[rev-vdW-DF2] loss of the acetylacetonate ligand from Ir(acac)(CO)2* to give Ir(CO)2* + acac* on Ir(111) bearing 7.4 preadsorbed O per nm², 1.61 nm² cell, acac: acetylacetonate (remark: this method missed its lab check on clean surfaces' barriers; the barrier may be far too high, as the path may not begin at the reactant's lowest pose; DFT didn't follow the whole path): E_TS − E_IS, with the adsorbed reactant as initial state = 1.59 eV, saddle-point energy with respect to the gaseous reactant = -0.26 eV, transition-state energy relative to that on the clean surface, both referenced to the gas phase = 1.57 eV
[rev-vdW-DF2] the reaction Mo(PhEt)2* → Mo(PhEt)* + PhEt* on Mo(321) precovered with 7.8 H per nm², 1.67 nm² cell, PhEt: ethylbenzene (remark: this method missed its lab check on clean surfaces' barriers; an adsorbate's ring lies on the surface, and has nearly left its metal; DFT didn't follow the whole path): E_TS − E_IS, with the adsorbed reactant as initial state = 0.46 eV
[r2SCAN+rVV10//rev-vdW-DF2] Ru(CH3C(CH)C(CH2)CH3)(CO)3* → Ru(CO)3* + CH3C(CH)C(CH2)CH3* on the Al/Ru-terminated RuAl(110) surface (remark: the same calculation in rev-vdW-DF2 missed its lab check; the barrier may be far too high, as the path may not begin at the reactant's lowest pose; the slab's lower magnetic state isn't used): E_TS − E_IS, with the adsorbed reactant as initial state = 1.05 eV
[r2SCAN+rVV10//rev-vdW-DF2] NH3* → NH2* + H* on Ru(0001) precovered with 1.3 hfac nm⁻², 1.59 nm² cell, hfac: hexafluoroacetylacetonate (remark: the same calculation in rev-vdW-DF2 missed its lab check on clean surfaces' barriers): E_TS − E_IS, with the adsorbed reactant as initial state = 1.67 eV, reverse E_a relative to isolated adsorbed products = 1.48 eV
[optB88-vdW//rev-vdW-DF2] reaction Rh(cod)(Cp)* → Rh(cyclo[CCHCHCHCH])(cod)* + H* on Rh(211) precovered with 1.1 (Cp) per nm², 1.78 nm² cell, cod: 1,5-cyclooctadiene (remark: the same calculation in rev-vdW-DF2 missed its lab check on clean surfaces' barriers; an adsorbate's ring lies on the surface, and has nearly left its metal): E_TS − E_IS, with the adsorbed reactant as initial state = 0.66 eV
[RPBE//rev-vdW-DF2] CHCHCCC* fragmentation step giving C2H2* + CCC* on a CoSi2(110) slab with an Co/Si mixed termination (remark: a much lower path may exist): E_TS − E_IS, with the adsorbed reactant as initial state = 2.01 eV
[rev-vdW-DF2] the reaction SiH2Cl2* → SiH2Cl* + Cl* on Si-terminated NiSi2(111) precovered with 15.6 Si per nm², 1.15 nm² cell (remark: this method missed its lab check on clean surfaces' barriers): E_TS − E_IS, with the adsorbed reactant as initial state = 0.57 eV, saddle-point energy with respect to the gaseous reactant = 0.26 eV, transition-state energy relative to that on the clean surface, both referenced to the gas phase = 0.03 eV
[r2SCAN+rVV10//rev-vdW-DF2] CH3CH2CHC* dissociating to CH3CHCHC* + H* on Al/Cu-terminated θ-CuAl2(101) (remark: the same calculation in rev-vdW-DF2 missed its lab check): E_TS − E_IS, with the adsorbed reactant as initial state = 1.24 eV
[r2SCAN+rVV10//rev-vdW-DF2] adsorbed N(CH3)2 → adsorbed CH3NCH2 + adsorbed H on η2-CuAl(001) with Al/Cu termination, lattice axes labelled so that b < c < a (remark: the same calculation in rev-vdW-DF2 missed its lab check; the barrier may be too low, as DFT didn't follow the whole path): E_TS − E_IS, with the adsorbed reactant as initial state = 0.82 eV
[optB88-vdW//rev-vdW-DF2] the reaction Hf(NH2)F* → HfF* + NH2* on Hf/N-terminated HfN(100) (remark: the same calculation in rev-vdW-DF2 missed its lab check): E_TS − E_IS, with the adsorbed reactant as initial state = 1.49 eV